Calculated properties

| Compound | System | Functional | Remark | N_contacts/A for Hf(film)–Mo(electrode) [per nm²] | Length of the shortest contact between hafnium in the film and molybdenum in the electrode [angstrom] | Mean interfacial bond length between film Hf and electrode Mo [angstrom] |
|---|---|---|---|---|---|---|
| polar Pca2_1 Hf0.5Zr0.5O2(001) slab between the (110) faces of two molybdenum electrodes shorted together | 8 cation planes thick, ordered alloy, bcc Mo strained to fit the film, abrupt single-domain model, polarization counted from cubic fluorite, with Hf in place of all the outermost cations at its top interface, polarized toward the top interface, at the interface that the polarization points away from | r2SCAN+rVV10 | not checked against measurements | 12.6 | 2.94 | 3.41 |